Relaxed structures from a DFT study of Mn substituting for Sc at the coincidence interface of Al3Sc(111) with two sheets of graphene

They can include metastable forms and reference structures, such as a clean host or a free molecule. Learned potentials proposed many of the starting structures, and made any amorphous part.

A slab (Al54C64MnSc17, net moment 2.3 μB), relaxed in r2SCAN+rVV10 with the first 44 atoms held:
136
Lattice="8.6554 4.9972 0 -8.6554 4.9972 0 0 0 32.02" pbc="T T F"
C -2.894 2.493 9.842
C 4.319 4.992 9.841
C 5.761 4.992 9.842
C 3.598 6.241 9.842
C 6.482 6.241 9.841
C 4.319 7.49 9.841
C -0.731 1.244 9.855
C 2.155 1.244 9.86
C -0.009 2.493 9.859
C 1.433 2.492 9.864
C 4.319 2.493 9.859
C -5.058 3.741 9.855
C -2.172 3.741 9.856
C -0.73 3.742 9.86
C 2.155 3.742 9.866
C 3.598 3.743 9.855
C 6.482 3.743 9.856
C -7.221 4.992 9.864
C -4.337 4.991 9.866
C -2.893 4.991 9.867
C -0.01 4.992 9.865
C 1.433 4.992 9.867
C 8.646 4.992 9.866
C -5.058 6.242 9.864
C -2.172 6.242 9.865
C -0.73 6.241 9.863
C 2.155 6.242 9.856
C -2.894 7.49 9.86
C -0.008 7.489 9.865
C 1.434 7.49 9.86
C -0.73 8.739 9.867
C 2.155 8.739 9.859
Al -2.2 2.061 13.476
Al 0.738 2.064 13.467
Al -6.503 4.604 13.467
Al -0.728 4.604 13.467
Al 5.04 4.607 13.476
Al -5.081 7.057 13.467
Al -2.149 7.057 13.467
Al 0.686 7.061 13.467
Al 3.625 7.058 13.476
Sc -3.615 4.575 13.609
Sc 2.155 4.575 13.609
Sc 7.925 4.575 13.609
C -2.108 1.238 6.479
C 0.776 1.238 6.481
C -4.272 2.487 6.479
C -1.387 2.487 6.48
C 0.056 2.487 6.481
C 2.94 2.487 6.481
C -6.435 3.737 6.481
C -3.551 3.736 6.48
C -2.108 3.737 6.48
C 0.777 3.736 6.481
C 2.22 3.737 6.481
C 5.104 3.736 6.48
C -8.599 4.986 6.481
C -5.715 4.986 6.481
C -4.272 4.986 6.481
C -1.387 4.986 6.481
C 0.056 4.986 6.481
C 2.94 4.986 6.48
C 4.384 4.986 6.479
C 7.268 4.986 6.48
C -6.435 6.235 6.481
C -3.551 6.235 6.481
C -2.108 6.235 6.481
C 0.777 6.235 6.481
C 2.22 6.235 6.48
C 5.104 6.235 6.479
C -4.272 7.485 6.481
C -1.387 7.484 6.481
C 0.056 7.485 6.481
C 2.94 7.484 6.48
C -2.108 8.734 6.481
C 0.776 8.733 6.481
Al 0.732 0.432 15.908
Al -3.618 2.888 15.912
Al 2.153 2.888 15.91
Al -5.081 5.427 15.909
Al -2.153 5.428 15.909
Al 0.69 5.428 15.908
Al 3.617 5.428 15.909
Al 6.46 5.427 15.91
Al -0.734 7.885 15.91
Sc -0.732 2.916 15.972
Sc 5.038 2.916 15.972
Sc 2.153 7.914 15.972
Al -0.734 1.253 18.306
Sc 2.151 1.254 18.302
Al -5.061 3.755 18.307
Al -2.18 3.756 18.306
Al 0.709 3.754 18.307
Al 3.589 3.754 18.306
Al 6.48 3.753 18.307
Al 2.15 6.25 18.305
Al -3.619 6.251 18.306
Sc -0.734 6.252 18.302
Sc 5.036 6.251 18.308
Al 0.705 8.752 18.305
Al -2.176 2.093 20.669
Al 0.709 2.091 20.665
Al 3.592 2.091 20.664
Al -6.507 4.59 20.666
Sc -3.622 4.587 20.681
Al -0.736 4.59 20.665
Sc 2.15 4.592 20.68
Al 5.034 4.587 20.671
Sc 7.917 4.591 20.679
Al -2.177 7.087 20.664
Al 0.705 7.089 20.663
Al 3.591 7.089 20.67
Sc -0.714 2.941 22.999
Sc -3.623 7.897 22.999
Sc 2.124 7.937 22.998
Al 0.672 0.421 23.07
Al -3.622 2.937 23.07
Al 2.159 2.961 23.068
Al -5.045 5.402 23.069
Al -2.201 5.4 23.068
Al 0.736 5.42 23.068
Al 3.583 5.42 23.07
Al 6.481 5.421 23.069
Al -0.749 7.958 23.067
Mn 5.03 6.265 25.13
Sc -0.739 6.266 25.348
Sc 2.144 1.268 25.35
Al -0.79 1.248 25.482
Al -5.027 3.73 25.482
Al -2.221 3.732 25.482
Al 0.746 3.791 25.517
Al 3.597 3.816 25.486
Al 6.465 3.818 25.486
Al -3.624 6.216 25.514
Al 2.197 6.246 25.48
Al 0.659 8.788 25.516

A slab (Al54C64MnSc17, net moment 2.9 μB), relaxed in r2SCAN+rVV10 with the first 44 atoms held:
136
Lattice="8.6554 4.9972 0 -8.6554 4.9972 0 0 0 32.02" pbc="T T F"
C -2.894 2.493 9.842
C 4.319 4.992 9.841
C 5.761 4.992 9.842
C 3.598 6.241 9.842
C 6.482 6.241 9.841
C 4.319 7.49 9.841
C -0.731 1.244 9.855
C 2.155 1.244 9.86
C -0.009 2.493 9.859
C 1.433 2.492 9.864
C 4.319 2.493 9.859
C -5.058 3.741 9.855
C -2.172 3.741 9.856
C -0.73 3.742 9.86
C 2.155 3.742 9.866
C 3.598 3.743 9.855
C 6.482 3.743 9.856
C -7.221 4.992 9.864
C -4.337 4.991 9.866
C -2.893 4.991 9.867
C -0.01 4.992 9.865
C 1.433 4.992 9.867
C 8.646 4.992 9.866
C -5.058 6.242 9.864
C -2.172 6.242 9.865
C -0.73 6.241 9.863
C 2.155 6.242 9.856
C -2.894 7.49 9.86
C -0.008 7.489 9.865
C 1.434 7.49 9.86
C -0.73 8.739 9.867
C 2.155 8.739 9.859
Al -2.2 2.061 13.476
Al 0.738 2.064 13.467
Al -6.503 4.604 13.467
Al -0.728 4.604 13.467
Al 5.04 4.607 13.476
Al -5.081 7.057 13.467
Al -2.149 7.057 13.467
Al 0.686 7.061 13.467
Al 3.625 7.058 13.476
Sc -3.615 4.575 13.609
Sc 2.155 4.575 13.609
Sc 7.925 4.575 13.609
C 0.092 0.07 6.479
C -2.072 1.319 6.477
C 0.812 1.318 6.478
C 2.256 1.319 6.479
C -4.236 2.568 6.477
C -1.352 2.568 6.477
C 0.092 2.568 6.478
C 2.976 2.568 6.478
C 4.419 2.568 6.478
C -6.4 3.817 6.478
C -3.515 3.817 6.478
C -2.072 3.817 6.478
C 0.812 3.817 6.478
C 2.256 3.817 6.478
C 5.14 3.817 6.477
C 6.583 3.817 6.478
C -5.679 5.066 6.478
C -4.236 5.067 6.479
C -1.352 5.066 6.478
C 0.092 5.067 6.479
C 2.976 5.066 6.477
C 4.419 5.067 6.477
C 7.304 5.066 6.478
C -3.515 6.316 6.478
C -2.072 6.316 6.479
C 0.812 6.316 6.478
C 2.256 6.316 6.478
C 5.14 6.316 6.476
C -1.352 7.565 6.478
C 0.092 7.565 6.478
C 2.976 7.565 6.477
C 0.812 8.814 6.478
Al 0.734 0.432 15.908
Al -3.619 2.887 15.911
Al 2.152 2.888 15.909
Al -5.083 5.428 15.908
Al -2.153 5.428 15.907
Al 0.687 5.429 15.908
Al 3.617 5.429 15.909
Al 6.459 5.427 15.908
Al -0.733 7.883 15.91
Sc -0.733 2.917 15.975
Sc 5.038 2.916 15.975
Sc 2.152 7.914 15.984
Al -0.734 1.255 18.304
Sc 2.15 1.252 18.304
Al -5.067 3.751 18.318
Al -2.181 3.754 18.304
Al 0.709 3.755 18.305
Al 3.589 3.756 18.304
Al 6.478 3.754 18.305
Al -3.62 6.252 18.303
Sc -0.733 6.253 18.304
Al 2.15 6.256 18.316
Sc 5.034 6.253 18.305
Al 0.71 8.749 18.317
Al -2.193 2.093 20.675
Al 0.714 2.079 20.676
Al 3.585 2.08 20.675
Al -6.507 4.563 20.696
Sc -3.603 4.602 20.659
Al -0.729 4.601 20.675
Sc 2.148 4.569 20.66
Al 5.025 4.601 20.676
Sc 7.899 4.602 20.659
Al -2.165 7.089 20.675
Al 0.729 7.103 20.694
Al 3.569 7.102 20.694
Mn 2.148 7.921 22.879
Al -3.683 2.946 23.047
Sc -0.74 2.928 22.996
Sc 5.033 2.928 22.995
Al -7.934 5.367 23.049
Al -5.084 5.369 23.049
Al 0.746 5.468 23.049
Al 3.547 5.467 23.048
Al -0.678 7.942 23.046
Al 2.147 2.972 23.057
Al -2.218 5.405 23.056
Al 6.511 5.405 23.057
Sc 2.144 1.3 25.357
Al -5.11 3.74 25.408
Sc -0.768 6.249 25.355
Sc 5.058 6.249 25.355
Al 2.145 6.312 25.406
Al 0.745 8.737 25.407
Al -0.727 1.236 25.473
Al -2.219 3.773 25.472
Al 0.725 3.793 25.47
Al 3.564 3.793 25.473
Al 6.508 3.771 25.475
Al -3.638 6.233 25.474

A slab (Al54C64Sc18), relaxed in r2SCAN+rVV10 with the first 44 atoms held:
136
Lattice="8.6554 4.9972 0 -8.6554 4.9972 0 0 0 32.02" pbc="T T F"
C -2.894 2.493 9.842
C 4.319 4.992 9.841
C 5.761 4.992 9.842
C 3.598 6.241 9.842
C 6.482 6.241 9.841
C 4.319 7.49 9.841
C -0.731 1.244 9.855
C 2.155 1.244 9.86
C -0.009 2.493 9.859
C 1.433 2.492 9.864
C 4.319 2.493 9.859
C -5.058 3.741 9.855
C -2.172 3.741 9.856
C -0.73 3.742 9.86
C 2.155 3.742 9.866
C 3.598 3.743 9.855
C 6.482 3.743 9.856
C -7.221 4.992 9.864
C -4.337 4.991 9.866
C -2.893 4.991 9.867
C -0.01 4.992 9.865
C 1.433 4.992 9.867
C 8.646 4.992 9.866
C -5.058 6.242 9.864
C -2.172 6.242 9.865
C -0.73 6.241 9.863
C 2.155 6.242 9.856
C -2.894 7.49 9.86
C -0.008 7.489 9.865
C 1.434 7.49 9.86
C -0.73 8.739 9.867
C 2.155 8.739 9.859
Al -2.2 2.061 13.476
Al 0.738 2.064 13.467
Al -6.503 4.604 13.467
Al -0.728 4.604 13.467
Al 5.04 4.607 13.476
Al -5.081 7.057 13.467
Al -2.149 7.057 13.467
Al 0.686 7.061 13.467
Al 3.625 7.058 13.476
Sc -3.615 4.575 13.609
Sc 2.155 4.575 13.609
Sc 7.925 4.575 13.609
C 0.038 0.059 6.481
C -2.126 1.308 6.479
C 0.758 1.308 6.481
C 2.201 1.308 6.481
C -4.29 2.558 6.479
C -1.406 2.557 6.479
C 0.038 2.557 6.48
C 2.922 2.557 6.481
C 4.365 2.558 6.48
C -6.454 3.807 6.48
C -3.57 3.806 6.48
C -2.126 3.807 6.48
C 0.758 3.806 6.481
C 2.201 3.807 6.481
C 5.086 3.807 6.479
C 6.529 3.807 6.48
C -5.733 5.056 6.481
C -4.29 5.056 6.481
C -1.406 5.056 6.48
C 0.038 5.056 6.481
C 2.922 5.056 6.48
C 4.365 5.056 6.479
C 7.25 5.056 6.48
C -3.57 6.305 6.481
C -2.126 6.305 6.481
C 0.758 6.305 6.48
C 2.202 6.306 6.48
C 5.086 6.305 6.478
C -1.406 7.554 6.48
C 0.038 7.555 6.481
C 2.922 7.554 6.479
C 0.758 8.804 6.481
Al 0.732 0.431 15.909
Al -3.618 2.888 15.911
Al 2.152 2.887 15.91
Al -5.081 5.427 15.909
Al -2.153 5.428 15.909
Al 0.689 5.427 15.909
Al 3.617 5.428 15.91
Al 6.46 5.427 15.91
Al -0.733 7.884 15.91
Sc -0.732 2.916 15.972
Sc 5.037 2.916 15.972
Sc 2.152 7.913 15.972
Al -0.735 1.254 18.308
Sc 2.151 1.254 18.301
Al -5.062 3.753 18.309
Al -2.18 3.754 18.308
Al 0.709 3.753 18.309
Al 3.59 3.754 18.308
Al 6.478 3.753 18.309
Al -3.62 6.251 18.307
Sc -0.735 6.251 18.301
Al 2.15 6.251 18.308
Sc 5.036 6.251 18.302
Al 0.705 8.751 18.307
Al -2.179 2.09 20.669
Al 0.709 2.09 20.67
Al 3.591 2.091 20.669
Al -6.507 4.589 20.67
Sc -3.622 4.59 20.677
Al -0.737 4.589 20.67
Sc 2.148 4.59 20.677
Al 5.034 4.589 20.67
Sc 7.919 4.59 20.677
Al -2.177 7.087 20.67
Al 0.706 7.088 20.669
Al 3.594 7.087 20.67
Sc -0.738 2.928 23.008
Sc 5.032 2.927 23.008
Sc 2.147 7.925 23.008
Al 0.681 0.415 23.068
Al -3.624 2.957 23.067
Al 2.147 2.957 23.067
Al -5.045 5.413 23.068
Al -2.204 5.412 23.068
Al 0.726 5.413 23.068
Al 3.566 5.412 23.068
Al 6.496 5.413 23.068
Al -0.738 7.954 23.067
Sc 2.144 1.268 25.352
Sc -0.741 6.266 25.352
Sc 5.029 6.266 25.352
Al -0.741 1.243 25.521
Al -5.045 3.779 25.52
Al -2.206 3.779 25.52
Al 0.725 3.779 25.52
Al 3.564 3.779 25.52
Al 6.495 3.779 25.52
Al -3.626 6.24 25.521
Al 2.145 6.24 25.521
Al 0.679 8.776 25.52
